| Formula | Symmetry | Case | Functional | ¹³C isotropic hyperfine parameter a_iso [MHz] | Axial component b of the carbon-13 hyperfine tensor (A∥ = a + 2b) [MHz] | Site spin magnetisation (Voronoi-cell integration) [electrons] |
|---|---|---|---|---|---|---|
| 4H-SiC | P6₃mc | Hᵢ-V_Si associate, 4H polytype, charge -2, spin 1/2, on the quasi-cubic site of Si, about C1 symmetry, nucleus: C with 4 Si at 1.88 to 1.90 Å, 2.91 Å from the atom with the most spin | DD-PBE0 on HSE06 geometries | 17.5 | 4.28 | 0.040 |